DFT results

ZrW<sub>3</sub>Ge<sub>2</sub> [I4mm]; r²SCAN; density: 12.63 g/cm³; mean distance to the nearest neighbour: 2.684 Å; lattice constant a: 3.938 Å; lattice constant c: 13.36 Å; mean distance from the W site to its first shell of neighbours: 2.743 Å
B2AsP [Cm]; r²SCAN; density: 4.188 g/cm³; mean distance to the nearest neighbour: 1.988 Å; lattice constant a: 12.26 Å; lattice constant b: 3.277 Å; lattice constant c: 5.678 Å; β of the conventional cell: 117.5 °
tetragonal YNbO4 [I41/a]; HSE; density: 5.526 g/cm³; mean distance to the nearest neighbour: 1.941 Å; lattice constant a: 5.187 Å; lattice constant c: 10.98 Å; mean distance from the Y site to its 8 nearest neighbours: 2.356 Å [measured: density 5.7 g/cm³ (fergusonite, tetragonal, natural mineral), a = 5.16, c = 10.91 Å (scheelite)]
Ti<sub>2</sub>CrFe [Fm-3m]; r²SCAN (remark: doubtful); density: 6.136 g/cm³; mean distance to the nearest neighbour: 2.616 Å; lattice constant a: 6.040 Å; mean distance from the Ti site to its 8 nearest neighbours: 2.616 Å
CdSn<sub>4</sub>S<sub>2</sub>Se<sub>3</sub> [R3m]; r²SCAN; density: 4.214 g/cm³; mean distance to the nearest neighbour: 2.667 Å; lattice constant a: 3.980 Å; lattice constant c: 76.53 Å; mean distance from the Sn site to its 4 nearest neighbours: 3.039 Å
LaCrO4 [I41/a]; GGA-PBEsol; density: 5.397 g/cm³; mean distance to the nearest neighbour: 1.832 Å; lattice constant a: 5.142 Å; lattice constant c: 11.86 Å; mean distance from Cr to its 4 nearest neighbours: 1.701 Å
AsNbO<sub>4</sub> [I4<sub>1</sub>/a]; r²SCAN; density: 5.720 g/cm³; mean distance to the nearest neighbour: 1.939 Å; lattice constant a: 5.028 Å; lattice constant c: 10.65 Å; mean distance from the As site to its 8 nearest neighbours: 2.262 Å
ZrGaSi2 [I4/mmm]; r²SCAN; density: 5.590 g/cm³; mean distance to the nearest neighbour: 2.753 Å; lattice constant a: 3.893 Å; lattice constant c: 8.512 Å; mean distance from the Si site to its 12 nearest neighbours: 2.840 Å